crystal  symmetry  case  theory  remark  result
YGe<sub>2</sub>  P6/mmm, hexagonal  -  SCAN  -  near-Fermi-level density of states (DOS, window half-width ≈ 0.2 eV) 0.433 states/eV per atom; average Fermi velocity 7.468 10⁵ m/s
NiO<sub>2</sub>  Fm-3m, cubic  -  HISS  doubtful: a missing or small moment may come from starting with too little spin, or none  near-Fermi-level density of states (DOS, window half-width ≈ 0.2 eV) 0.530 states/eV per atom; average Fermi velocity 3.863 10⁵ m/s
Hf<sub>6</sub>NiGa<sub>2</sub>  P-62m, hexagonal  -1.5% uniaxial strain along [0001], other dimensions held  DFT (r2SCAN)  -  near-Fermi-level density of states (DOS, window half-width ≈ 0.2 eV) 0.906 states/eV per atom; axial stress under uniaxial loading (tensile positive) -3.375 GPa
Co2ZrSi2  I4/mmm  -3% uniaxial strain along [100]  DFT (PBEsol)  -  near-Fermi-level density of states (DOS, window half-width ≈ 0.2 eV) 0.479 states/eV per atom; E(ε) − E(0) 9.530 meV/atom; axial stress under uniaxial loading (tensile positive) -7.706 GPa